First-principles data

TiSi (Pnma, No. 62), Pt substitutional on Si (Pt(Si)) by r²SCAN + defect scattering theory (remark: not checked against measurements; only the initial slope, as a whole at.% may add far less) -> Δρ0,avg/c in the dilute limit 134 μΩ cm per at.%, a-axis residual resistivity per atomic percent in the dilute limit 140 μΩ cm per at.%, specific residual resistivity along the b axis (dilute limit) 138 μΩ cm per at.%, c-axis residual resistivity per atomic percent in the dilute limit 124 μΩ cm per at.%
monoclinic HfO2 (P21/c, No. 14), interstitial Ir atom (Ir(i)), charge -1 by DFT-r2SCAN (remark: such values missed their lab check) -> initial-state chemical shift of the oxygen 1s binding energy for one atom 2.0 Å from the centre of the defect, referenced to the perfect lattice 0.75 eV, initial-state chemical shift of the oxygen 1s binding energy for one atom 2.1 Å from the centre of the defect, referenced to the perfect lattice 0.64 eV, initial-state chemical shift of the oxygen 1s binding energy for one atom 2.3 Å from the centre of the defect, referenced to the perfect lattice 0.12 eV, initial-state chemical shift of the oxygen 1s binding energy for one atom 2.5 Å from the centre of the defect, referenced to the perfect lattice -0.30 eV, initial-state chemical shift of the oxygen 1s binding energy, referenced to the perfect host, for the atom with the 3rd highest value among 3 distinct kinds located 2.9 Å from the centre of the defect -0.57 eV, O 1s BE(defective) − BE(pristine), initial state only, single atom, 2nd highest value of 3 kinds of site at 2.9 Å from the defect centre -0.25 eV
c-Si, Bi substitutional (Bi(Si)), charge +1, no free-carrier scattering, 1e20 defects/cm³ by HSE06 (partly with r²SCAN force constants) + T-matrix and Boltzmann transport (remark: the same calculation in r2SCAN missed its lab check on dopants that give free carriers; from a small supercell, whose images affect the defect strongly) -> κL (300 K, defect mass perturbation only) 59.7 W m-1 K-1, κL (300 K, defect IFC perturbation only) 145 W m-1 K-1
molecule of O2 occupying an interstice of the amorphous Ga2O3 network, charge -1, as a superoxide ion, with O bonded to no metal, and O bonded to Ga at 2.05 Å by DFT-r2SCAN (remark: a learned potential made the glass; in a larger cell the conduction band may take its electrons) -> d(O–O) 1.322 Å, wavenumber of the highest harmonic normal mode of the defect in a frozen host 1177 cm^-1, mean Bader atomic charge QB of the specified O atoms -0.40 e
SiO2(101) (α-cristobalite, 4.9 single silanols/nm²), band of the rock of CH3 bonded to N (the 3rd highest in wavenumber of 3 such; 4 modes per cell) at the reacting site before the step O-Hf(C5H5)(NMe2)2* → O-HfH(C5H5)(NMe2)* + MeN=CH2 (earlier: HfCp(NMe2)3 binds at O-H and loses NMe2 as HNMe2), 1.6 nm² cell by DFT-PBEsol (remark: not checked against measurements) -> integrated IR absorption intensity per cell, polarised along the surface normal 39 km/mol
F at the Σ5 (310)[001] symmetric tilt boundary in body-centred cubic W, 1.26 solute atoms per nm² by RPBE (remark: the same calculation in r2SCAN missed its lab check) -> solute segregation energy from its most stable site in bulk W to the most favourable segregation site (negative for exothermic segregation) -2.57 eV
TiSi2 (Fddd), Al on Si's site, with a the shortest axis and c the longest by r²SCAN + defect scattering theory (remark: not checked against measurements) -> Δρ0,avg/c in the dilute limit 2.77 μΩ cm per at.%, a-axis residual resistivity per atomic percent in the dilute limit 2.66 μΩ cm per at.%, specific residual resistivity along the b axis (dilute limit) 2.96 μΩ cm per at.%, c-axis residual resistivity per atomic percent in the dilute limit 2.68 μΩ cm per at.%
wurtzite GaN (P63mc, No. 186), interstitial Rh atom (Rh(i)), net spin 0 μB at charge +3 and 1 μB at charge +2 by DFT-HSE06 (remark: from an extrapolated curve; such barriers missed their lab check, and real ones can be far lower) -> classical electron-capture energy barrier from the crossing of the configuration-coordinate curves, initial charge +3 0.89 eV
bare non-crystalline InGaZnO4, Cl atom (bonded to Zn, and to In of the surface) of intact adsorbed ZnCl2, coverage 0.86 per nm² by r²SCAN ΔSCF on r²SCAN+rVV10 geometries (remark: not checked against measurements; one small patch, and a learned potential made the glass) -> Cl 2p3/2 core-level shift (CLS) from the line of Cl bound to Zn in gas-phase ZnCl2 -1.50 eV, initial-state term of ΔEB(Cl 2p3/2) relative to Cl attached to Zn in ZnCl2 gas 0.19 eV, core-hole screening part of the Cl 2p3/2 CLS relative to Cl bonded to Zn in an isolated ZnCl2 molecule -1.69 eV
reaction Ru(C2H5)Cp(CO)2* → RuCp(CO)2* + C2H5* on Ru(0001) precovered with 7.5 NH per nm², 1.59 nm² cell by optB88-vdW//rev-vdW-DF2 (remark: the same calculation in rev-vdW-DF2 missed its lab check on clean surfaces' barriers) -> forward activation barrier from the adsorbed reactant 0.94 eV, energy of the activated complex relative to the reactant in the gas phase -0.81 eV, ΔETS relative to the clean surface (gas-phase reference for both) 1.35 eV
gas-phase abstraction Pt(CH3)2(cod) + CH3 → Pt(cyclo[CH2CH2CHCHCH2CHCHCH])(CH3)2 + CH4, cod: 1,5-cyclooctadiene by ωB97X-D3(BJ) -> distance between the C and H atoms of the reacting bond in the first reactant 1.11 Å, C-H Mayer BO (reacting bond, reactant 1) 0.94, Hirshfeld stockholder charge of the first reactant's platinum atom 0.36 e, first-reactant Hirshfeld net charge on the reacting C -0.07 e
GaF3(01-12), fivefold site, reaction Ga* + F* + CH4(g) → Ga(CH3)* + HF(g) at a top Ga atom (originally bonded to 5 F), 2.01 nm² cell by HSE06-D3(BJ)//r²SCAN+rVV10 (remark: not checked against measurements; a state may be metastable) -> ligand uptake energy (negative = exothermic) 1.54 eV
CHC* → C2* + H* on Al/Ni-terminated NiAl(110) by rev-vdW-DF2 (remark: this method missed its lab check) -> forward activation barrier from the adsorbed reactant 1.29 eV
zinc-blende GaAs (F-43m), interstitial F, in the lowest form on its migration path by DFT-PBEsol (remark: the same calculation in r2SCAN missed its lab check) -> relaxation volume for q = -1, EF at the VBM 4.9 Å³, defect relaxation volume in charge state -1 at EF = E_CBM -12.2 Å³
β-Si3N4 (P63/m), As on Si's site, charge +1, no free-carrier scattering, 1e20 defects/cm³ by HSE06 (partly with r²SCAN force constants) + T-matrix and Boltzmann transport (remark: the same calculation in r2SCAN missed its lab check on dopants that give free carriers; this method makes the pure crystal's conductivity far too high) -> average inverse relaxation time for phonon-defect scattering at 2 THz (mass term only) 0.41 ns⁻¹, average inverse relaxation time for phonon-defect scattering at 3 THz (mass term only) 3.3 ns⁻¹, average inverse relaxation time for phonon-defect scattering at 4 THz (mass term only) 10 ns⁻¹, average inverse relaxation time for phonon-defect scattering at 6 THz (mass term only) 94 ns⁻¹, average inverse relaxation time for phonon-defect scattering at 8 THz (mass term only) 78 ns⁻¹, average inverse relaxation time for phonon-defect scattering at 12 THz (mass term only) 52 ns⁻¹
acetylacetone (enol) adsorbed on Ge(100)-(2×1), with one OH and one H on each dimer, and every OH on the same side of the row, coverage 0.78 per nm², intact by rev-vdW-DF2//r²SCAN+rVV10 (remark: not checked against measurements) -> energy of adsorption, negative when adsorption is favorable -0.64 eV
gas-phase dissociative ionization e⁻ + B(NHMe)3 → B(NHMe)2⁺ + NHMe + 2 e⁻ by PBE0-D3(BJ)//ωB97X-D3(BJ) (remark: not checked against measurements) -> thermochemical reaction threshold ΔE(0 K) 10.32 eV
gas-phase reaction Si(nPr)Cl3 → SiHCl3 + propene by transition-state theory on ωB97M-V//PBE0-D3(BJ) (remark: not checked against measurements) -> log10 k_uni (s⁻¹) in the high-pressure limit at 200 °C -22.2, log10 k_uni (s⁻¹) in the high-pressure limit at 300 °C -16.0, log10 k_uni (s⁻¹) in the high-pressure limit at 400 °C -11.6
rhombohedral YOF, Si substitutional on F (Si(F)) by r²SCAN with HSE06 band edges (remark: an unsure finite-size correction; the carriers may be the host's own; a charge may not be stable; the host's gap may be too narrow; the carriers probably lie mostly on the host's atoms) -> transition level (−4/−3) above Ev 6.23 eV, transition level (−4/−3) below Ec 0.41 eV
stack of two oppositely oriented PtSe2 monolayers in the AbC CbA arrangement, at +2% biaxial strain, sites lettered from the bottom, anions in capitals by HSE06-D3(BJ) on r²SCAN+rVV10 geometries (remark: not checked against measurements; sensitive to the layer spacing, which this method didn't relax) -> E − E(AbC AcB) 233.97 meV per unit cell
cubic AlP, Ru substitutional on Al (Ru(Al)) by DFT-HSE06 -> luminescence band width at room temperature for capture of an electron by the defect with charge +1 0.29 eV
bare Mo(100), removal of one surface atom as Mo(g), 0.79 nm² cell by RPBE//r²SCAN+rVV10 (remark: not checked against measurements; an upper bound; r2SCAN+rVV10's magnetism here may be an artefact) -> lowest-energy removal cost among the sites examined, any ligands taken off the surface 5.95 eV
AlN(0001) with every outermost Al atom capped, 75% by NH2 and 25% by NH3, reaction N-H* + HfCpCl3 → N-Hf(C5H5)Cl2* + HCl (HfCpCl3 = trichloro(cyclopentadienyl)hafnium), 1.00 nm² cell, gas at 10 Pa by transition-state theory on optB88-vdW//r²SCAN+rVV10 (remark: r2SCAN+rVV10 missed its lab check on sticking probabilities; the adsorbed by-product has given its proton to another atom; the polar slab has an unscreened field) -> log10(k_rev/s⁻¹) at 250 °C 9.4
gas-phase ligand exchange Cu(dmap)2 + Si2H6 → CuH(dmap) + CH3N(CH3)CH2CH(CH3)OSiH2SiH3, dmap: 1-dimethylamino-2-propoxide by PBE0-D3(BJ)//ωB97X-D3(BJ) (remark: not checked against measurements) -> enthalpy change of the reaction at 298 K 54.5 kJ mol⁻¹